cubic CsSnBr3 (space group Pm-3m) by DFT-PBEsol (remark: doubtful: the gap is so narrow that the bands may be inverted) => electron effective mass 0.07 electron masses
Al2AsSb (space group Pmn21), -3% uniaxial strain along [010] by GLLB-SC (remark: doubtful) => electron effective mass 0.33 electron masses
phosphorus pentaselenide (space group Fdd2) by DFT-PBEsol => electron effective mass 0.51 electron masses
GaAlP2 (space group P-4m2) by MS2 (remark: doubtful) => electron effective mass 0.37 electron masses
ScGaAl2N4 (space group Pm), -1.6% biaxial strain in the (001) plane by DFT-PBE => electron effective mass 0.31 electron masses
ordered Sn₀.₇₅Si₀.₂₅O₂ (space group C2/m) by mBJ => electron effective mass 0.29 electron masses
Zn2SSe (space group P-4m2), +0.5% biaxial strain in the (001) plane by GLLB-SC => electron effective mass 0.15 electron masses
In₂Ga₅AlN₈ (space group P3m1), biaxially strained by -0.8% in the (0001) plane by DFT-PBE => electron effective mass 0.13 electron masses
ordered Hf₀.₇₅Zr₀.₂₅Se₂ (space group P1̄) by rev-vdW-DF2 => electron effective mass 0.45 electron masses
TaNb₂VO₁₀ (space group Amm2) by DFT-r2SCAN (remark: doubtful) => electron effective mass 1.25 electron masses
SrCaAsI (space group Pmm2) by DFT (LDA) => electron effective mass 0.25 electron masses
SnO (space group Cmce) by r2SCAN+rVV10 => electron effective mass 0.30 electron masses
H2NiSeO5 (space group C2/c) by DFT-PBE (remark: doubtful) => electron effective mass 3.55 electron masses
ordered Si₁.₅Ge₁.₅N₄ (space group R3), uniaxial [0001] strain of +1.5% by DFT-PBEsol => electron effective mass 0.34 electron masses
CsTlAs₂F₁₂ (space group P1̄) by DFT-PBE => electron effective mass 1.08 electron masses
ordered CdTe₀.₂₅S₀.₇₅ (space group P4̄3m), uniaxial [111] strain of +0.8% by DFT-PBE => electron effective mass 0.10 electron masses
Al₃PAs₂ (space group Cmc2₁) by DFT-PBEsol (remark: doubtful) => electron effective mass 0.31 electron masses
ordered Hf₀.₄Zr₀.₆O₂ (space group I4/mmm), biaxially strained by +1% in the (001) plane by DFT-PBEsol => electron effective mass 0.81 electron masses
YScTa2O8 (space group C2), +6.75% shear strain between [100] and [010] by DFT (LDA) (remark: doubtful) => electron effective mass 1.54 electron masses
SrAl₂TiO₆ (space group P4/mmm) by revTPSS => electron effective mass 0.87 electron masses
Bi2Sn2O7 (space group Fd-3m), on the lattice of Bi2Ru2O7 by LAK => electron effective mass 0.40 electron masses
HfSiC2 (space group P3m1) by DFT-r2SCAN => electron effective mass 0.56 electron masses
In2SbAlN4 (space group I-4) by DFT-r2SCAN (remark: doubtful: the gap is so narrow that the bands may be inverted) => electron effective mass 0.58 electron masses
ScGaSi₂O₇ (space group C2) by DFT (LDA) => electron effective mass 0.65 electron masses